Within r2SCAN+rVV10, K2CaPbSb2 (space group Ibam) is found to have an electrons per atom (filled shells, K 3p) of 6.0, a band centre from the valence band top (filled shells, K 3p) of -15.47 eV, an electrons per atom (filled shells, Pb 6s) of 1.9, a band centre from the valence band top (filled shells, Pb 6s) of -8.32 eV, an electrons per atom (filled shells, Pb 6p) of 2.2 and an electrons per atom (filled shells, Sb 5s) of 1.7.
C₈H₁₄S₄ (space group P1̄, No. 2) was studied in r2SCAN+rVV10, where its electrons per atom (filled shells, C 2p) equals 3.2, its electrons per atom (filled shells, H 1s) equals 0.7, its band centre from the valence band top (filled shells, H 1s) equals -5.39 eV, its electrons per atom (filled shells, S 3p) equals 4.2 and its band centre from the valence band top (filled shells, S 3p) equals -2.48 eV.
Within r2SCAN, SrCa2Au2 (space group P4/mbm) is found to have an electrons per atom (filled shells, Au 5d) of 9.9 and a band centre from the Fermi level (filled shells, Au 5d) of -4.71 eV.
Within r2SCAN+U, Li₂CdNpF₈ (space group I4̄, No. 82) is found to have an electrons per atom (filled shells, Cd 4d) of 10, a band centre from the valence band top (filled shells, Cd 4d) of -6.17 eV, an electrons per atom (filled shells, Np 6d) of 1.2, a band centre from the valence band top (filled shells, Np 6d) of -4.34 eV, an electrons per atom (filled shells, Np 5f) of 3.5 and a band centre from the valence band top (filled shells, Np 5f) of -0.75 eV.
Within r2SCAN+U+rVV10, NiFeCl5 (space group C2/c) is found to have an electrons per atom (filled shells, Ni 3d) of 8.3, a band centre from the valence band top (filled shells, Ni 3d) of -3.34 eV, an electrons per atom (filled shells, Fe 3d) of 5.8, a band centre from the valence band top (filled shells, Fe 3d) of -5.95 eV, an electrons per atom (filled shells, Cl 3p) of 5.5 and a band centre from the valence band top (filled shells, Cl 3p) of -2.19 eV.
TcOCl₂ (space group C2/m, No. 12) was studied in r2SCAN+rVV10, where its electrons per atom (filled shells, Tc 4d) equals 5.2, its band centre from the Fermi level (filled shells, Tc 4d) equals -3.47 eV, its electrons per atom (filled shells, O 2p) equals 4.7, its band centre from the Fermi level (filled shells, O 2p) equals -5.00 eV, its electrons per atom (filled shells, Cl 3p) equals 5.3 and its band centre from the Fermi level (filled shells, Cl 3p) equals -4.08 eV.
Within r2SCAN, Rh₄Zn₃Ga (space group P4/mmm, No. 123) is found to have an electrons per atom (filled shells, Ga 4p) of 2.4 and a band centre from the Fermi level (filled shells, Ga 4p) of -3.88 eV.
Within r2SCAN, YAl11 (space group I41/amd) is found to have an electrons per atom (filled shells, Y 4d) of 2.0, a band centre from the Fermi level (filled shells, Y 4d) of -2.32 eV, an electrons per atom (filled shells, Al 3p) of 2.1 and a band centre from the Fermi level (filled shells, Al 3p) of -4.27 eV.
Ti₂IrPdGa₂ (space group P6̄m2, No. 187) was studied in r2SCAN, where its electrons per atom (filled shells, Ga 4s) equals 1.2, its band centre from the Fermi level (filled shells, Ga 4s) equals -7.42 eV, its electrons per atom (filled shells, Ga 4p) equals 2.5 and its band centre from the Fermi level (filled shells, Ga 4p) equals -3.48 eV.
Within r2SCAN+rVV10, SrAlAs (space group Pnma) is found to have an electrons per atom (filled shells, Al 3p) of 2.2, an electrons per atom (filled shells, As 4s) of 1.6, a band centre from the Fermi level (filled shells, As 4s) of -11.30 eV, an electrons per atom (filled shells, As 4p) of 4.4 and a band centre from the Fermi level (filled shells, As 4p) of -2.92 eV.
Within r2SCAN, SrAg₃Sn (space group Cm, No. 8) is found to have an electrons per atom (filled shells, Ag 4d) of 9.9, a band centre from the Fermi level (filled shells, Ag 4d) of -4.96 eV, an electrons per atom (filled shells, Sn 5s) of 1.6, a band centre from the Fermi level (filled shells, Sn 5s) of -7.51 eV, an electrons per atom (filled shells, Sn 5p) of 3.6 and a band centre from the Fermi level (filled shells, Sn 5p) of -2.38 eV.
Within r2SCAN+rVV10, C₁₂H₇CuF₅N (space group P1̄, No. 2) is found to have an electrons per atom (filled shells, N 2p) of 3.2, a band centre from the valence band top (filled shells, N 2p) of -5.50 eV, an electrons per atom (filled shells, H 1s) of 0.6, a band centre from the valence band top (filled shells, H 1s) of -6.41 eV, an electrons per atom (filled shells, Cu 3d) of 9.7 and a band centre from the valence band top (filled shells, Cu 3d) of -1.02 eV.